r²SCAN predicts that KTl5O3 (P2/m) has a net spin moment of 0.00 μB per atom.
HSE predicts that CdBe₃Te₄ (Pmn2₁) has a net spin moment of 0.00 μB per atom.
r2SCAN+rVV10 predicts that Li₃Ir₃In₂ (P4̄m2) has a volume of 14.8 Å^3/atom.
r²SCAN gives Cs₂TlCuVTe₄ (P2₁2₁2₁) (temperature: 300) (remark: without scattering by spins) a lattice contribution to the thermal conductivity at 300 K, maximized over direction (Boltzmann equation, r2SCAN functional) of 0.35 W/(m K), a r2SCAN-BTE orientationally averaged lattice thermal conductivity at 300 K in the isotopically pure limit of 0.25 W/(m K), a κph,a (300 K, r2SCAN BTE) of 0.19 W/(m K), a lattice thermal conductivity along the b axis at 300 K (BTE, r2SCAN) of 0.35 W/(m K) and a c-axis phonon thermal conductivity κph at T = 300 K (Boltzmann transport equation, r²SCAN meta-GGA) of 0.21 W/(m K).
r²SCAN gives ordered Mg₀.₅Cd₀.₅Ag₃ (Fm3̄m) (spin-orbit: if heavy) an electrical resistivity of a square nanowire 8 nm wide at 300 K (r2SCAN, with any SOC correction) of 16.1 μΩ·cm.
HSE predicts that ZnMnS2 (P-4m2) (temperature: 300) (remark: without scattering by spins) has a largest principal value of the lattice thermal conductivity tensor at 300 K (HSE06, phonon BTE) of 24.59 W/(m K), a direction-averaged LTC in the isotopically pure limit at 300 K (phonon BTE at the HSE06 level) of 25.42 W/(m K), a HSE06 lattice thermal conductivity in the a direction at 300 K from the phonon BTE of 24.59 W/(m K), a κL along b at 300 K (BTE, HSE06) of 24.59 W/(m K) and a component of the lattice thermal conductivity tensor along c at 300 K (DFT-HSE06, BTE) of 24.02 W/(m K).
r²SCAN predicts that the TlAcO₃(110) surface (P2₁/m) has an ionization energy of 5.35 eV.
r²SCAN predicts that K₃GaAl₈ (I4̄m2) has a volume of 25.3 Å^3/atom.
r²SCAN predicts that Sr₄MgPd (F4̄3m) has a ΔHf of -0.26 eV per atom.
r2SCAN+rVV10 gives Sc₂Mg₂O (Fd3̄m) a ν_NQR of the highest-frequency ⁴⁵Sc line of 12.54 MHz.
r²SCAN predicts that SrMg3Zn2 (P6/mmm) has an electrical resistivity due to phonon scattering at 300 K in the direction of highest conductivity (r²SCAN plus any spin-orbit coupling correction) of 14.71 μΩ·cm.
r2SCAN+rVV10 predicts that the Na₂Cu₃Se₃(031) surface (Cmcm) (remark: perhaps lowered by a distortion) has a surface energy of 0.36 J m-2.